DFT results

We ran PBEsol on a sodium atom occupying a zirconium lattice site (NaZr) in zirconium ruthenium carbide ZrRu3C (Pm-3m) (1 in 8) and found that its near-Fermi-level density of states (DOS, window half-width ≈ 0.4 eV) is 0.413 states/eV per atom.
We ran SOGGA on the Mn-Fe-Co compound Mn2Fe2Co (Fmmm) (remark: doubtful: it includes the strain energy of another functional's geometry) and found that its E_form is 0.1 eV per atom.
When the V-Pd-In compound VPd6In (P4/mmm) is calculated with r²SCAN, the near-Fermi-level density of states (DOS, window half-width ≈ 0.4 eV) is 0.700 states/eV per atom, the degree of spin polarisation around EF is 32.72 % and the largest local spin magnetic moment μ_spin is 1.445 μ_B.
We ran rev-vdW-DF2 on a calcium atom occupying a tin lattice site (CaSn) in Ta-Sn compound Ta3Sn (Pm-3n) (1 in 8) and found that its near-Fermi-level density of states (DOS, window half-width ≈ 0.4 eV) is 0.964 states/eV per atom.
We ran r²SCAN on the (010) surface of Co-In compound CoIn2 (Fddd) (4.7 Å film) (remark: doubtful) and found that its work function is 4.2 eV.
When neutral sulfur on the tellurium site (STe) in Hf3S8Te2Zr2 (P-3m1) (45-atom cell) is calculated with r²SCAN+D3(BJ), the average nearest-neighbor outward relaxation at the defect site is -0.077 angstrom and the maximum host-atom displacement Δr_max is 0.079 angstrom.
We ran r²SCAN+SOC on the La-Ag-Cu compound La2Ag3Cu2 (C2/m) and found that its near-Fermi-level density of states (DOS, window half-width ≈ 0.4 eV) is 0.593 states/eV per atom.
We ran HSE06 on a silver atom occupying a platinum lattice site (AgPt) in Pt-Cu compound PtCu6 (R-3m) (1 in 4) and found that its substitutional energy is 1.0 eV.
We ran PBEsol on the magnesium scandium gallium selenide MgScGaSe4 (P222) and found that its average volume per atom is 27 Å³ per atom.
We ran LDA on neutral aluminum on the scandium site (AlSc) (site 2 of 2) in scandium aluminum nitride ScAl2N3 (Cm) (36-atom cell, from the pure elements) (remark: doubtful: it includes the strain energy of another functional's geometry) and found that its E_form is 0.4 eV.
We ran r²SCAN on PdS (P42/mmc) and found that its a-axis lattice constant is 3.498 angstrom, its cell parameter along the c axis is 6.165 angstrom, its ρ is 6.098 g cm⁻³, its mean NN distance is 2.331 angstrom and its minimum nearest-neighbour distance is 2.331 angstrom. Measurements on PdS (tetragonal, P42/m) find a density of 6.6 g/cm³ (298.15 K).
When the (100) surface of CdHK2Sb (P21/m) (14.1 Å film) is calculated with LDA, the ionization energy is 1.9 eV.
When NiCu2Ru6 (Immm) is calculated with PBEsol+DMFT, the highest long-lived on-site d-electron moment in the paramagnetic (PM) phase is 0.147 μ_B, the largest instantaneous d-electron local moment is 1.589 μ_B and the quasiparticle mass enhancement is 1.274.
We ran HISS on the (100) surface of RbNa2NiO2 (I4/mmm) (6.9 Å film) and found that its net magnetization is 0.2 μB per atom.
When a 2D sheet of tantalum molybdenum sulfide TaMoS4 (Pc) (2 layers) is calculated with rVV10, the near-Fermi-level density of states (DOS, window half-width ≈ 0.2 eV) is 0.524 states/eV per atom.
We ran PBEsol on the strontium manganese oxide Sr2Mn2O5 (Pbam) (remark: not the ground state) and found that its computed HOMO-LUMO gap is 0.000 eV.
When BaCl4Eu3H4 (I4mm) is calculated with r²SCAN, the E_form is -1.8 eV per atom.
We ran r²SCAN on the Y-Ti-Fe compound YTi2Fe9 (R-3m) (remark: doubtful) and found that its a-axis lattice constant is 4.945 angstrom and its cell parameter along the c axis is 23.71 angstrom.
We ran PBEsol on Li4Ti4Pt4AlGa3 (I4mm) and found that its average volume per atom is 15 Å³ per atom.
When neutral aluminum on the indium site (AlIn) (site 1 of 3) in scandium indium aluminum nitride Sc4In3AlN8 (Pm) (32-atom cell) is calculated with HSE06, the computed largest spacing between adjacent energy levels near the Fermi level is 2.255 eV and the computed HOMO-LUMO gap is 2.255 eV.
When the (110) surface of Nb-In compound Nb5In (P4/mmm) (4.8 Å film) is calculated with PET-OMAD-S (machine-learned potential), the specific surface energy is 1.8 J/m².
When a neutral oxygen vacancy (Vac_O) (site 1 of 6) in magnesium scandium vanadium oxide MgSc2VO6 (P1) (30-atom cell) is calculated with HSE06, the computed largest spacing between adjacent energy levels near the Fermi level is 2.168 eV, the computed HOMO-LUMO gap is 2.168 eV, the total spin magnetic moment of the cell is 5 μ_B and the largest local spin magnetic moment μ_spin is 1.605 μ_B.
When a neutral sulfur vacancy (VS) (site 6 of 7) in S7SeSn3Zr (P1) (24-atom cell) is calculated with LDA (remark: doubtful), the total spin magnetic moment of the cell is 0.152 μ_B and the largest local spin magnetic moment μ_spin is 0.025 μ_B.
When an indium atom occupying a silicon lattice site (InSi) in hexagonal Nb5Si3 (1 in 12) is calculated with HSE12s (remark: doubtful: the average over energy may be far from the value at the Fermi level itself, and can even change the other way), the near-Fermi-level density of states (DOS, window half-width ≈ 0.4 eV) is 0.434 states/eV per atom.
We ran r²SCAN+D3(BJ) on a neutral carbon vacancy (Vac_C) (site 4 of 6) in tantalum niobium vanadium carbide Ta3NbV2C6 (P3m1) (48-atom cell, from the pure elements) (remark: doubtful) and found that its E_form is 0.5 eV.
When the (110) surface of calcium tin sulfide CaSn2S3 (I4/mmm) (11.4 Å film) is calculated with r²SCAN (remark: doubtful: the reference from which the result counts may be unsound), the specific surface energy is 0.1 J/m².
When BiNOTh2 (I-4m2) is calculated with r²SCAN, the C44 is 28.02 GPa, the VRH Poisson's ratio is 0.294, the polycrystalline longitudinal sound velocity is 3.910 km s⁻¹, the transverse acoustic velocity vT in polycrystalline form is 2.112 km s⁻¹ and the θD from the mean sound velocity is 251.4 K.
When the Ti-Pd compound TiPd8 (I4/mmm) is calculated with HSE06, the near-Fermi-level density of states (DOS, window half-width ≈ 0.2 eV) is 0.568 states/eV per atom.
When CsHBr2 (I4/mcm) is calculated with r²SCAN, the GH is 4.92 GPa, the aggregate Young's modulus Y (VRH) is 12.85 GPa, the C11 is 17.73 GPa, the C12 is 10.17 GPa, the C13 is 7.80 GPa and the C33 is 14.31 GPa.
When the Hf-Ti-Al compound Hf2Ti2Al3 (Cmmm) is calculated with PBEsol, the average volume per atom is 17 Å³ per atom.
We ran r²SCAN on an arsenic atom occupying a sulfur lattice site (AsS) in Be2SSe (I-42d) (1 in 8) (remark: doubtful) and found that its total spin magnetic moment of the cell is 0.330 μ_B and its largest local spin magnetic moment μ_spin is 0.100 μ_B.
We ran PBEsol on the manganese iron germanide MnFeGe (P-62m) and found that its near-Fermi-level density of states (DOS, window half-width ≈ 0.4 eV) is 0.825 states/eV per atom, its degree of spin polarisation around EF is -10.27 % and its largest local spin magnetic moment μ_spin is 2.923 μ_B.